We ran r2SCAN on MoAlInO<sub>6</sub> (P4<sub>2</sub>nm) and found that its highest phonon frequency is 847 cm-1, its mean phonon frequency is 402 cm-1, its Debye temperature of the mean phonon frequency is 772 K, its widest phonon gap is 0 cm-1, its zero point energy is 74.9 meV/atom and its isochoric specific heat at 298 K is 0.487 J/(g K).

When holes in BaHf(PO4)2 (C2/m) is calculated with r²SCAN + SOC, the highest power factor over relaxation time (300 K) is 16 ×10¹⁰ W/(m K² s), the highest power factor over relaxation time (600 K) is 25 ×10¹⁰ W/(m K² s) and the highest power factor over relaxation time (900 K) is 28 ×10¹⁰ W/(m K² s).

When B2 RuSc (Pm-3m) is calculated with r2SCAN, the highest phonon frequency is 304 cm-1, the mean phonon frequency is 175 cm-1, the Debye temperature of the mean phonon frequency is 335 K, the widest phonon gap is 0 cm-1, the zero point energy is 32.5 meV/atom and the isochoric specific heat at 298 K is 0.320 J/(g K).

We ran r2SCAN on Pt<sub>2</sub>SrO<sub>6</sub> (P-31m) and found that its nearest neighbours (Pt–O) is 1.97 Å and its nearest neighbours (Sr–O) is 2.52 Å.

We ran HSE06 + SOC on electrons as charge carriers in Rb<sub>2</sub>PO<sub>3</sub>F (Pnma) and found that its Seebeck coefficient at 600 K (doping 1e+18 per cm³) is -489 μV/K, its Seebeck coefficient at 600 K (doping 1e+19 per cm³) is -293 μV/K and its Seebeck coefficient at 600 K (doping 1e+20 per cm³) is -120 μV/K.

When IrBaTeO<sub>6</sub> (P312) is calculated with r²SCAN and HSE06, the largest shear thickness coupling k2 is 0.6 %, the largest clamped film e31f is 0.24 C/m² and the largest harvesting figure is 0.58 GPa.

We ran r²SCAN+U+rVV10 on CrBr2 (C2/m) (at 300 K) and found that its lattice thermal conductivity is 3.8 W/(m K), its isotopically pure lattice thermal conductivity is 3.8 W/(m K), its lattice thermal conductivity in 100 nm grains is 2.9 W/(m K), its lattice thermal diffusivity is 2.6 mm²/s, its isochoric heat capacity is 1.49 MJ/(m³ K) and its heat capacity weighted anharmonic linewidth percent of frequency is 3.8.

When hole carriers in SnLaF<sub>7</sub> (P2<sub>1</sub>/c) is calculated with r²SCAN + SOC (remark: The holes are so heavy that they may hop rather than move in bands, which the calculation assumes), the Seebeck coefficient at 600 K (doping 1e+18 per cm³) is 806 μV/K, the Seebeck coefficient at 600 K (doping 1e+19 per cm³) is 607 μV/K, the Seebeck coefficient at 600 K (doping 1e+20 per cm³) is 409 μV/K and the Seebeck coefficient at 600 K (doping 1e+21 per cm³) is 210 μV/K.